Simulation summary

With r²SCAN, we obtain for a freestanding 1.13-nm-thick (11-20)-oriented thin film of hexagonal molybdenum phosphide (No. 187) (7 layers of atoms, upper face decorated with ordered oxygen adatoms (5.6 nm⁻²), J ∥ [0001], T = 300 K) (remark: not checked against measurements; magnetic here, unlike the bulk, perhaps spuriously; functionals differ widely on its moments) a ballistic conductance normalised to width of 6.83 G₀/nm, a G_ballistic/A of 0.467 ×10¹⁵ S/m², a conductance per unit cross section relative to bulk in the ballistic limit of 0.636, a conductivity relative to bulk at the same constant relaxation time of 0.406, a percentage of ballistic conductance carried by majority-spin electrons of 57 % and a ballistic conductance relative to the clean film along the same crystal direction of 1.01.

Calculations on a freestanding 1.14-nm-thick (110)-oriented thin film of tetragonal tungsten disilicide (No. 139) (5 layers of atoms, upper face decorated with ordered hydrogen adatoms (5.6 nm⁻²), J ∥ [1-1-1], T = 300 K) with RPBE on rescaled r²SCAN geometries (remark: not checked against measurements) yield a width-normalized ballistic conductance at ΔEF = -0.2 eV of 8.60 G₀/nm, a width-normalized ballistic conductance at ΔEF = -0.1 eV of 7.99 G₀/nm, a width-normalized ballistic conductance at ΔEF = +0.1 eV of 6.07 G₀/nm and a width-normalized ballistic conductance at ΔEF = +0.2 eV of 5.88 G₀/nm.

With r²SCAN, we obtain for a free-standing 1.13 nm thick (110) film of MoSi2 (I4/mmm) (5 atomic layers, with 5.6 Cl atoms/nm² adsorbed in an ordered layer on the top face, 300 K, current along [1-10]) (remark: not checked against measurements) a ballistic conductance normalised to width of 5.20 G₀/nm, a G_ballistic/A of 0.356 ×10¹⁵ S/m², a conductance per unit cross section relative to bulk in the ballistic limit of 3.16, a conductivity relative to bulk at the same constant relaxation time of 2.10 and a ballistic conductance relative to the clean film along the same crystal direction of 0.932.

With PBEsol on rescaled r²SCAN geometries, we obtain for a freestanding 0.66-nm-thick (101)-oriented thin film of tetragonal intermetallic Ru2Al3 (No. 139) ([010] transport at 300 K, 11-atomic-layer slab with two Al-terminated surfaces, each cleaved 0.58 Å above the underlying Al layer) (remark: not checked against measurements) a ballistic conductance normalised to width of 4.61 G₀/nm, a G_ballistic/A of 0.540 ×10¹⁵ S/m², a conductance per unit cross section relative to bulk in the ballistic limit of 1.10 and a conductivity relative to bulk at the same constant relaxation time of 0.725.

With PBEsol on rescaled r²SCAN geometries, we obtain for a free-standing 2.95 nm thick (001) film of NbAs (I41md) (20 atomic layers, unlike faces with the top one Nb-terminated, with 8.3 N atoms/nm² adsorbed in an ordered layer on the top face, 300 K, current along the less conductive in-plane <100> axis) (remark: not checked against measurements) a ballistic conductance normalised to width of 7.63 G₀/nm, a G_ballistic/A of 0.202 ×10¹⁵ S/m², a conductance per unit cross section relative to bulk in the ballistic limit of 3.72, a conductivity relative to bulk at the same constant relaxation time of 3.04 and a ballistic conductance relative to the clean film along the same crystal direction of 0.858.

Calculations on a freestanding 1.43-nm-thick (112)-oriented thin film of tetragonal diplatinum silicide (No. 139) (7-atomic-layer film with current flowing along [1-10] at 300 K) with RPBE on rescaled r²SCAN geometries (remark: not checked against measurements) yield a ballistic conductance normalised to width of 7.38 G₀/nm, a G_ballistic/A of 0.396 ×10¹⁵ S/m², a conductance per unit cross section relative to bulk in the ballistic limit of 0.743 and a conductivity relative to bulk at the same constant relaxation time of 0.473.

Calculations on a free-standing 0.7 nm thick (110) film of Nb (Im-3m) (3 atomic layers, with 6.4 F atoms/nm² adsorbed in an ordered layer on the top face, 300 K, current along [001]) with PBEsol on rescaled r²SCAN geometries (remark: not checked against measurements) yield a width-normalized ballistic conductance at ΔEF = -0.2 eV of 12.7 G₀/nm, a width-normalized ballistic conductance at ΔEF = -0.1 eV of 12.6 G₀/nm, a width-normalized ballistic conductance at ΔEF = +0.1 eV of 11.8 G₀/nm and a width-normalized ballistic conductance at ΔEF = +0.2 eV of 11.4 G₀/nm.

With PBEsol + non-self-consistent spin-orbit coupling on rescaled r²SCAN geometries, we obtain for a freestanding 0.71-nm-thick (0001)-oriented thin film of hexagonal tungsten carbide (No. 187) (5-atomic-layer slab, W termination on both surfaces, ordered N overlayer adsorbed on the upper one at a coverage of 6.8 atoms/nm², 300 K, current ∥ [1-100]) (remark: not checked against measurements) a width-normalized ballistic conductance at ΔEF = -0.2 eV of 6.67 G₀/nm, a width-normalized ballistic conductance at ΔEF = -0.1 eV of 6.47 G₀/nm, a width-normalized ballistic conductance at ΔEF = +0.1 eV of 4.87 G₀/nm and a width-normalized ballistic conductance at ΔEF = +0.2 eV of 4.17 G₀/nm.

With PBEsol on rescaled r²SCAN geometries, we obtain for a freestanding 1.17-nm-thick (010)-oriented thin film of orthorhombic nickel monosilicide (No. 62) (7 layers of atoms, upper face decorated with ordered chlorine adatoms (3.5 nm⁻²), J ∥ [001], T = 300 K) (remark: not checked against measurements) a width-normalized ballistic conductance at ΔEF = -0.2 eV of 5.77 G₀/nm, a width-normalized ballistic conductance at ΔEF = -0.1 eV of 5.95 G₀/nm, a width-normalized ballistic conductance at ΔEF = +0.1 eV of 6.34 G₀/nm and a width-normalized ballistic conductance at ΔEF = +0.2 eV of 5.50 G₀/nm.

With RPBE on rescaled r²SCAN geometries, we obtain for a freestanding 3.1-nm-thick (0001)-oriented thin film of hexagonal intermetallic Al3Ir (No. 194) (24 atomic planes, both surfaces ending in Al 1.32 Å above the adjacent Al/Ir plane as cut, [1-100] transport direction, at 300 K) (remark: not checked against measurements) a width-normalized ballistic conductance at ΔEF = -0.2 eV of 12.3 G₀/nm, a width-normalized ballistic conductance at ΔEF = -0.1 eV of 12.3 G₀/nm, a width-normalized ballistic conductance at ΔEF = +0.1 eV of 12.0 G₀/nm and a width-normalized ballistic conductance at ΔEF = +0.2 eV of 11.8 G₀/nm.

With r²SCAN, we obtain for a free-standing 2.93 nm thick (100) film of HfN (Fm-3m) (13 atomic layers, 300 K, current along [011]) (remark: not checked against measurements) a ballistic conductance normalised to width of 38.3 G₀/nm, a G_ballistic/A of 1.01 ×10¹⁵ S/m², a conductance per unit cross section relative to bulk in the ballistic limit of 0.877 and a conductivity relative to bulk at the same constant relaxation time of 0.786.